Simulation summary

We ran HSEsol on K2Na7Sb3 in No. 194 and found that its net magnetic moment is 0.0 μB/atom.

We ran r2SCAN on BaNiTe3 in No. 63 and found that its net magnetic moment is 0.0 μB/atom.

We ran HSE06 on In2Ti2O7 in No. 12 and found that its computed least direct gap is 4.86 eV and its computed band gap with spin-orbit coupling is 4.86 eV.

When ordered Hf0.5Ti0.5O2 in No. 113 is calculated with r2SCAN+U, the net magnetic moment is 0.0 μB/atom.

We ran r2SCAN+rVV10 on NiCu2GeP4 in No. 1 and found that its formation energy is -0.2 eV/atom.

We ran r2SCAN on Ti2Cu3Al in No. 194 and found that its shear modulus is 74 GPa and its Young's modulus is 188 GPa.

We ran r2SCAN+U on NiPd2F6 in No. 14 and found that its formation energy is -1.7 eV/atom.

When rubidium hexafluorogermanate in No. 136 is calculated with DD-RSH-CAM with spin-orbit coupling, the computed excess of the least direct gap over the band gap by DD-RSH-CAM is 0.00 eV.

When LuCo2Tl in No. 51 (double counting: fixed, kelvin: 600) is calculated with PBEsol+DMFT at 600 K with a fixed double counting, paramagnetic, the paramagnet's gap by DMFT is 0.0 eV, the mass enhancement by DMFT is 2.40, the electronic heat capacity coefficient γ by DMFT, per formula unit is 54.1 mJ/(mol K²), the paramagnet's largest lasting local moment along one axis by DMFT is 0.95 μB and the largest instantaneous local moment along one axis by DMFT is 1.64 μB.

We ran r2SCAN on ZrGe3 in No. 139 and found that its formation energy is -0.2 eV/atom.

When thulium monotelluride in No. 194 is calculated with r2SCAN (remark: 4f moments left out), the largest atomic moment is 0.22 μB, the magnetisation is 0.10 T and the size of the spin polarisation at Fermi level is 20 %.

We ran AFQMC on cohesion (against r2SCAN) on beryllium carbide in No. 225 and found that its correction by AFQMC to the cohesive energy is -0.18 eV per atom.